Computed values

Formula; Symmetry; Case; Method; Remark; Result
Cu2PSe4; I-42m; -; HSE06; -; calculated band gap 0.00 eV
SnGeSSe3; P3m1; Sb replacing Sn (Sb_{Sn}) (next to 3 S and 3 Se), doped with 16.7% antimony; r2SCAN+D3(BJ); -; "lattice parameter a 3.674 Å; lattice parameter c 24.41 Å; average distance from the dopant site to its 6 nearest neighbors 2.667 Å; relative change in volume per atom 0.222 %"
SnSi8C; P1; neutral vacant Si site (Va_{Si}) (site 7 of 8), 30 atoms/cell; r2SCAN+rVV10; -; calculated HOMO-LUMO energy gap ΔE_HL 0.000 eV
MnIr4; I4/m; (001) surface, 3.8 Å film; BLYP; not the ground state; calculated band gap 0.00 eV